| crystal | symmetry | system | theory | remark | result | measured |
|---|---|---|---|---|---|---|
| hcp Hf | - | under biaxial strain of -1% in the (10-10) plane | r2SCAN | - | lowest optical phonon at the zone centre (negative if imaginary) 87.54 cm⁻¹; electron-phonon coupling constant λ 0.394; electrons' mean free path at 300 K 5.455 nm | unstrained Hf (P63/mmc): electron–phonon coupling constant 0.34 (by McMillan's formula, from Tc and Debye temperature, mu* = 0.13) |
| AcLuTe3 | Cmcm, orthorhombic | - | HSE06 | - | formation energy -1.75 eV per atom | - |
| InGeSb | P63mc | - | HSE06 | - | formation energy 0.10 eV per atom | - |
| CaMg2Bi2 | P-3m1, trigonal | at 1 GPa | PBEsol | without LO-TO splitting | highest zone-center phonon 239 cm⁻¹ | - |
| Hf3NbC4 | Pm-3m, cubic | - | MS-PBEl | - | volume 12.1 Å³ per atom | - |
| HfZrMoAu | P4mm | - | r2SCAN | - | theoretical band gap 0.00 eV | - |
| Sc4Mo4Sn3Ge | I4mm, tetragonal | keeping the Sc4Nb4Sn3Ge lattice | r2SCAN | - | lowest optical phonon at the zone centre (negative if imaginary) -92.61 cm⁻¹ | - |
| ScGaS3 | P21/m, monoclinic | - | PET-OMat-S+D3(BJ) (machine-learned potential) | - | formation energy -1.37 eV per atom | - |
| MgZn2S3 | P3m1, trigonal | under biaxial strain of -0.5% in the (0001) plane | PBEsol on HSE06 bands + SOC | - | electron mobility at 300 K (mean over directions) 352.1 cm²/(V s); electron mobility at 300 K (in the strained plane, on average) 356.2 cm²/(V s); electron mobility at 300 K (normal to the strained plane) 343.7 cm²/(V s); hole mobility at 300 K (mean over directions) 23.43 cm²/(V s); hole mobility at 300 K (in the strained plane, on average) 32.09 cm²/(V s); hole mobility at 300 K (normal to the strained plane) 6.123 cm²/(V s) | - |
| ZrTi3Ge2 | I4mm, tetragonal | - | PET-MAD-S 1.6 (machine-learned potential) | - | shear modulus (Hill average) 54.69 GPa; Young's modulus (Hill average) 140.1 GPa; elastic constant C11 145.1 GPa; elastic constant C12 100.4 GPa; elastic constant C13 63.02 GPa; elastic constant C33 218.2 GPa | - |
| Nb5Zn | Cmmm, orthorhombic | - | HSE06 | - | theoretical band gap 0.00 eV | - |
| GeSb2Te4 | R3m, rhombohedral | under uniaxial strain of +3% in the [11-20] direction, other dimensions fixed | rVV10 | - | lowest optical phonon at the zone centre (negative if imaginary) 28.74 cm⁻¹ | - |
| BaMgPH | P63mc | -3% biaxial strain in the (0001) plane | PBEsol | without LO-TO splitting | highest zone-center phonon 1170 cm⁻¹ | - |
| Mn2FeAl3 | P4/mmm, tetragonal | - | SevenNet-0 (machine-learned potential) | - | elastic constant C44 104.7 GPa; Poisson's ratio (Hill average) 0.314; longitudinal speed of sound in a polycrystal 6.499 km/s; transverse speed of sound in a polycrystal 3.385 km/s; elastic Debye temperature 488.6 K | - |
| rutile VO2 | P42/mnm, tetragonal | - | PBEsol | - | density of states within about 0.2 eV of the Fermi level 0.502 states/eV per atom; spin polarisation near the Fermi level 82.05 %; largest spin moment on one atom 0.860 μB | - |
| Ti3GeO8 | Pmmm, orthorhombic | - | vdW-DF-cx | - | theoretical smallest direct gap 1.309 eV | - |
| CuAl3 | C2/m, monoclinic | - | r2SCAN | - | electron-phonon coupling constant λ 0.388; electrons' mean free path at 300 K 15.79 nm | - |
| InBPSb | R3m | -1.5% uniaxial strain along [0001] | MACE-MPA-0+D3(BJ) (machine-learned potential) | - | energy relative to the unstrained cell 1.892 meV/atom; uniaxial stress, positive in tension -1.862 GPa | - |
| TlInSe2O6F2 | Pm, monoclinic | - | PBEsol | - | theoretical band gap 1.79 eV | - |
| Ti5Pb | Cmmm | - | GAM | - | volume 18.5 Å³ per atom | - |
| Mg6CuGa2 | P-62m, hexagonal | - | PET-OMat-S (machine-learned potential) | - | volume 19.4 Å³ per atom | - |
| Be2TeSe | Cmmm, orthorhombic | - | WC | - | electron effective mass 0.46 electron masses | - |
| LaYAg2 | Amm2, orthorhombic | - | GAM | doubtful: it relaxed to a cell whose proportions differ from the given one's by over 8% | theoretical band gap 0.00 eV | - |
| BaGe2 | P-3m1 | - | PBEsol | - | density of states within about 0.2 eV of the Fermi level 0.160 states/eV per atom; mean Fermi velocity 4.421 10⁵ m/s | - |